Computed values

compound; space group; case; method; remark; result
amorphous Ga-Zn oxide (Ga:Zn = 1:5); -; O atom (neighbours Ga at 1.81 Å (which has 4 O), Zn at 1.90 Å (4 O), Zn at 1.92 Å (4 O)), defect-free, quenched sample 6, 1 eV broadening, energy scale calibrated to ZnO's measured peak; LAK with a full core hole on r²SCAN geometries; "such values missed their lab check; a learned potential made the glass"; "onset of the O K-edge absorption (where the cross-section reaches 0.25 Mb) 532.46 eV; centroid of the O K-edge absorption (over 528 to 548 eV) 538.74 eV; peak energy of the O K-edge absorption (1st of 3 peaks) 535.8 eV; peak energy of the O K-edge absorption (2nd of 3 peaks) 537.4 eV; peak energy of the O K-edge absorption (3rd of 3 peaks) 545.3 eV"
MgO; -; Li_{Mg}-Na_{Mg} associate, minimum-energy configuration at every charge state; HSEsol; "the pair may not be bound; not checked against measurements"; "transition level above valence band (-1/-2) 0.98 eV; pressure coefficient of the transition level's height above the valence band (-1/-2) 9 meV/GPa; pressure coefficient of the transition level's depth below the conduction band (-1/-2) 54 meV/GPa"
ZnTe; F-43m; Si on Te's site, charge -2, no free-carrier scattering; HSE06 (partly with r²SCAN force constants) + T-matrix and Boltzmann transport; "the same calculation in r2SCAN missed its lab check on dopants that give free carriers; the defect's scattering is probably a little low; the change in the bonds probably reaches beyond the atoms calculated"; "threshold defect concentration (lowering the lattice thermal conductivity at 300 K by 10%) 2.9e+19 cm⁻³; threshold defect concentration (lowering the lattice thermal conductivity at 300 K by 50%) 4.2e+20 cm⁻³"
zinc blende AlP; F-43m; Zn_{i} defect, net charge +2 e; r2SCAN; -; "distance from Zn to P (the 4 nearest P) 2.39 Å; stretching force constant between Zn and P (the 4 nearest P) 3.8 eV/Å²; distance from Zn to Al (the 6 nearest Al) 2.86 Å; stretching force constant between Zn and Al (the 6 nearest Al) 1.8 eV/Å²"
GaN; -; Mn_{Ga}-H_{i} associate, charge 0, spin 5/2, about C3v symmetry, nucleus: Ga with 4 N at 1.94 to 1.99 Å, 4.46 Å from the atom with the most spin; HSE06; -; "quadrupole coupling eQVzz/h of ⁶⁹Ga 9.91 MHz; field-gradient asymmetry η 0.00; net spin on the atom (in its Voronoi cell) 0.013 electrons; net s spin on the atom (in its PAW sphere) 0.004 electrons; net p spin on the atom (in its PAW sphere) 0.008 electrons; net d spin on the atom (in its PAW sphere) 0.001 electrons"
HfAl3; I4/mmm; freestanding 0.66 nm (001) film, D022-ordered, 3-monolayer slab, Al termination at both surfaces; r2SCAN; -; density of states at the Fermi level 0.489 states/(eV atom)
4H-SiC; -; P_{C}-V_{C} associate, 4H polytype, charge -1, C1 symmetry, atom: the defect's P, with 4 Si as neighbours; PBEsol at r²SCAN's lattice; the structure may be metastable in r2SCAN; single-atom (Einstein) wavenumber (stiffest axis, with all other atoms held) 453 cm-1
gas-phase conversion of In(CH3)3 to In(CH3S)(CH3)2 via protonolysis by CH3SH with release of CH4; -; -; PBE0-D3(BJ)//ωB97X-D3(BJ); the same calculation in ωB97M-V missed its lab check on activation energies; activation enthalpy at 298 K (from separated reactants, singlet path) 22.5 kJ/mol
amorphous SiO2 with one OH group per six Si atoms (Si36O75H6 model); -; reaction Si-O + CH3OH → Si-OCH3 + H-O of one molecule with one Si-O bond, in the product structure for one 1.63 Å bond of the attacked SiO4 unit, selected for low transition-state energy, the leaving O bridging 2 Si at an angle of 138°; r²SCAN+rVV10; the glass is a bond-switching model; "Bader charge of the attacked Si 3.26 e; Bader charge of the leaving O -1.52 e; Bader charge of the molecule's O -1.38 e; Bader charge of the transferred H 0.69 e"
β-Ga2O3; C2/m; vacant O lattice site, O site, CN = 4, charge state 0; PBEsol (partly with r²SCAN force constants) + T-matrix; "not checked against measurements; a lower structure may have been missed; this charge state may not be the stable one"; lowest resonant phonon-scattering frequency (sharp or broad, from the scattering phase shifts) 2.4 THz
aqueous [Sn(NH3)(OH)(H2O)2]⁺; -; distorted seesaw, singlet; ωB97M-V/SMD//B3LYP-D4 with no outer waters; -; "HOMO energy -9.320 eV; LUMO energy (may be a diffuse state) 0.691 eV; continuum solvation energy -285.5 kJ/mol; dipole moment (about the center of mass) 1.93 D"
α-cristobalite SiO2(101) slab bearing 4.9 single silanols (≡Si-OH) per square nanometer of surface; -; "band of the torsion of OH bonded to Si (mixed with the bend of MoH bonded to two N and O; the highest in wavenumber of 3 such; one mode per cell) at the reacting site after the step O-Mo(NMe2)3* → O-MoH(NMe2)2* + MeN=CH2 (earlier: Mo(NMe2)4 binds at O-H and loses NMe2 as HNMe2), slab model with a cell area of 1.6 nm²"; PBEsol; "not checked against measurements; the product may have lower forms; rough, from few k-points"; infrared intensity (per cell, summed over both in-plane directions) 200 km/mol
InP; -; C_{i} defect, charge state 0, 2 unpaired spins; r²SCAN + T-matrix and Boltzmann transport; "this method missed its lab check; leaves out scattering by the defect's spin or reorientation; rough, as an atom is too loosely held to be harmonic"; "threshold defect concentration (lowering the lattice thermal conductivity at 300 K by 10%) 1.1e+18 cm⁻³; threshold defect concentration (lowering the lattice thermal conductivity at 300 K by 50%) 3.1e+19 cm⁻³"
ZrC; Fm-3m; tensile loading in the [111] direction, uniaxial stress state; r2SCAN; -; "distance between the Zr-C neighbours that the load stretches most (at 0% tensile strain) 2.356 Å; distance between the Zr-C neighbours that the load stretches most (at 1% tensile strain) 2.361 Å; distance between the Zr-C neighbours that the load stretches most (at 2.5% tensile strain) 2.368 Å; distance between the Zr-C neighbours that the load stretches most (at 5% tensile strain) 2.382 Å; distance between the Zr-C neighbours that the load stretches most (at 7.5% tensile strain) 2.397 Å; distance between the Zr-C neighbours that the load stretches most (at 10% tensile strain) 2.413 Å"
bare θ-TaN(0001), ending in Ta; -; "surface Ta atom (bonded to 3 N, and to O and Mo of the adsorbate; level with the adsorbate-free surface's top heavy atom; one of 2 alike) beside reacted MoO2Cl2 (split into ClMo (on Ta), 2 × O (on Ta) and Cl (on Ta)), coverage 1.12 per nm²"; r²SCAN ΔSCF on r²SCAN+rVV10 geometries; "its lab check passed, but had no case like this; the surface is metastable, as it has a lower form; other products may be lower"; "core-level Ta 4f7/2 binding-energy shift (relative to the substrate's own line) -0.80 eV; initial-state part of the Ta 4f7/2 shift (relative to the substrate's own line) -0.59 eV; final-state (screening) part of the Ta 4f7/2 shift (relative to the substrate's own line) -0.21 eV"
P replacing Al at the coincidence-site interface joining the (111) face of Al3Sc to the Si-terminated (111) face of 3C-SiC; -; area per solute 1.16 nm², supercell with 4:13 surface cells, rotation angle 13.9°, in-plane strains in SiC of 4.1% and 4.1%; r2SCAN; "not checked against measurements; an idealized interface, with no sites tried inside the SiC; the conductor would break within itself first"; free-surface segregation energy from a substitutional site in bulk Al3Sc (negative if bound) (solute on the Al3Sc fracture surface) -1.24 eV
near-interface O vacancy with added NH, for a-HfO2 on a-SiO2; -; a-HfO2 side of interface 1, d = 1.2 Å; HISS; "one site in one model; shallow levels aren't counted; the passivant doesn't stay bonded at the defect; includes a wider rearrangement of the stack; a more oxidized form may be more stable; its depth differs with its charge"; "stable charge with the Fermi level at the VBM of amorphous HfO2 6 e; stable charge with the Fermi level at the CBM of amorphous HfO2 0.00 e"
N2H4 adsorbate on the Ir(211) slab with a pre-existing adlayer of 1.6 Cp rings/nm²; -; periodic surface cell of 1.82 square nanometres; RPBE//rev-vdW-DF2; the same calculation in rev-vdW-DF2 missed its lab check on clean surfaces; adsorption energy (negative if bound) -0.73 eV
zinc blende ZnS; -; Ta_{i} defect; r²SCAN with HSE06 band edges; "a lower state may be missing; spin-orbit coupling matters here, and is left out; less sure for a partly filled d or f shell; the host's gap may be too narrow"; "transition level above valence band (+2/+1) 2.22 eV; transition level below conduction band (+2/+1) 1.16 eV; transition level above valence band (+1/-1) 2.97 eV; transition level below conduction band (+1/-1) 0.40 eV"
ZrHfO4; Pc; La_{Zr}-W_{Hf} associate, polar orthorhombic phase, Hf and Zr in alternate (001) planes, charge -2, spin 3/2, about C1 symmetry, nucleus: O with 1 Hf at 2.05 Å, 1 W at 2.11 Å, 1 Zr at 2.18 Å and 1 La at 2.83 Å, 2.11 Å from the atom with the most spin; r²SCAN on HSE06 geometries; the sign means little, as η is near 1; quadrupole coupling eQVzz/h of ¹⁷O -1.92 MHz
indium gallium oxide (amorphous, 2 In per 1 Ga); -; "O atom (bonded to 2 In and 1 Ga; 2.59 Å from the defect) at an O vacancy (charge 0; the missing O was bonded to 4 In; nearest metals In at 1.8 Å, In at 1.9 Å, In at 2.4 Å, In at 2.5 Å and Ga at 3.5 Å)"; r2SCAN; "not checked against measurements; a learned potential made the glass; with the core hole its sign may differ"; "initial-state O 1s binding-energy shift (relative to its element's mean in the defect-free film) -0.07 eV; initial-state O 1s binding-energy shift (relative to the same atom without the defect) 0.25 eV"
exit-channel complex of the protolysis AlHCl2(g) + H2(g) → AlH2Cl(g) + HCl(g); -; 2S+1 = 1; ωB97X-D3(BJ); -; "entropy at 298 K and 1 bar relative to the separated reactants -92.6 J/(mol K); total Hirshfeld charge on the first reactant's atoms 0.01 e"
F_i in a-In-Zn-O (In:Zn = 2:1); -; site mean; HSE06; "a learned potential made the glass; not checked against measurements; a lower hop is often missed; one hop doesn't show how mobile it is"; lowest single-hop barrier (charge -1, F moves to another place) 0.99 eV
β-Si3N4(0001) with 6.0 NH2/nm² and 6.0 NH/nm²; -; "band of the Si-C stretch of CH3 bonded to Si (mixed with the skeletal bend at Si bonded to C and three N; symmetric Si-N stretch of NH bonded to two Si; the higher in wavenumber of 2 such; one mode per cell) at the reacting site after the step N-H* + SiMe2(NMe2)2 → N-SiMe(NMe2)2* + CH4, slab model with a cell area of 1.5 nm²"; rev-vdW-DF2; the product may have lower forms; mean length of the stretching bonds 1.881 Å